Computed values

Si(111) covered by 1 ML F (one per top Si atom), etch step (*Si)3SiF + FNO(g) → (*Si)2SiF2 + *Si(NO) (FNO breaking the Si-Si back bond), surface area of 1.15 nm² per cell | HSE06-D3(BJ)//r2SCAN+rVV10 (remark: not checked against measurements) | reactant adsorption energy before reaction (negative means binding): -0.14 eV
hydrogen-terminated Si(001)-2×1 surface, reaction GeH2(g) + H* → GeH3* (insertion in a surface bond) at a surface Ge atom next to Si, A = 2.36 nm² per surface cell | ωB97M-V//r2SCAN+rVV10 (remark: not checked against measurements) | reactant adsorption energy (negative if bound): -0.88 eV | overall reaction energy, from the separated reactants to the product: -2.14 eV
H-terminated Ge(111), reaction BCl3(g) + H* → BCl2* + HCl(g) (exchange with a surface group; the two bonds swap partners) at a surface Ge atom, A = 1.25 nm² per surface cell | HSE06-D3(BJ)//r2SCAN+rVV10 (remark: not checked against measurements) | reactant adsorption energy (negative if bound): -0.35 eV | reaction energy from separated reactants to separated products: 0.39 eV | reaction energy from separated reactants to adsorbed products, before desorption: 0.18 eV | product desorption energy: 0.21 eV
clean GaN(11-20) surface, reaction In(CH3)3(g) → In(CH3)2* + CH3* (dissociative adsorption; In(CH3)2 goes to the N atom and CH3 to the Ga atom) at two bonded surface atoms (bare Ga and bare N), A = 1.14 nm² per surface cell | rev-vdW-DF2//r2SCAN+rVV10 (remark: not checked against measurements) | reactant adsorption energy (negative if bound): -1.61 eV | overall reaction energy, from the separated reactants to the product: -1.87 eV
hydroxylated low-quartz SiO₂(0001) with 9.7 geminal Si-OH per nm², etch step (*O)2SiF2 + HF(g) → (*O)SiF3 + *OH (HF breaking the Si-O back bond), surface area of 1.44 nm² per cell | ωB97M-V//r2SCAN+rVV10 with a CCSD(T) cluster correction (remark: not checked against measurements) | reactant adsorption energy before reaction (negative means binding): -0.63 eV | reaction energy ΔE_r from the isolated reactants to the product: -0.08 eV
β-Si3N4(0001) with 6.0 NH2 and 6.0 NH per nm², etch step (*N)2(*NH)GeF + HCl(g) → (*N)2GeClF···*NH2 (HCl adding across the Ge-N back bond (to *NH); Ge in place of the reacting Si atom), 1.50 nm² cell | HSE06-D3(BJ)//r2SCAN+rVV10 with a CCSD(T) cluster correction (remark: not checked against measurements; a proton is already shared or passed in the adsorbed state) | E_ads of the reactant (negative if bound): -0.83 eV
bare (001) surface of monoclinic WO₃, etch step COF2(g) → COF (on 1 O) + F (on 1 W) (COF2 breaking its C-F bond), surface area of 1.08 nm² per cell | rev-vdW-DF2//r2SCAN+rVV10 (remark: not checked against measurements) | reactant adsorption energy before reaction (negative means binding): -0.58 eV | reaction energy ΔE_r from the isolated reactants to the product: 0.15 eV
bare (-111) surface of monoclinic HfO₂, etch step PF3(g) → F (on 1 Hf) + PF2 (on 2 Hf and 1 O) (PF3 breaking its P-F bond), surface area of 1.31 nm² per cell | rev-vdW-DF2//r2SCAN+rVV10 (remark: not checked against measurements; the path starts from an adduct) | reactant adsorption energy before reaction (negative means binding): -1.12 eV
bare (-111) surface of monoclinic ZrO₂, etch step CH3F(g) → CH3 (on 1 O) + F (on 1 Zr) (CH3F breaking its C-F bond), surface area of 1.33 nm² per cell | r2SCAN+rVV10 (remark: not checked against measurements) | reactant adsorption energy before reaction (negative means binding): -0.74 eV | reaction energy ΔE_r from the isolated reactants to the product: -1.95 eV
clean Ge(001)-(2×1), reaction SiH4(g) → SiH3* + H* (dissociative adsorption; SiH3 goes to the P atom and H to the Ge atom) at the two atoms of one dimer (bare Ge and bare P), A = 2.56 nm² per surface cell | HSE06-D3(BJ)//r2SCAN+rVV10 (remark: not checked against measurements; its electronic state is in doubt) | reactant adsorption energy (negative if bound): -0.55 eV | overall reaction energy, from the separated reactants to the product: -1.48 eV
clean In₀.₂₅Ga₀.₇₅N(10-10) surface, reaction NH3(g) → NH2* + H* (dissociative adsorption; NH2 goes to the Ga atom and H to the N atom) at two bonded surface atoms (bare Ga and bare N), A = 1.39 nm² per surface cell | RPBE//r2SCAN+rVV10 (remark: not checked against measurements; one random arrangement of the alloy) | reactant adsorption energy (negative if bound): -1.00 eV | overall reaction energy, from the separated reactants to the product: -1.43 eV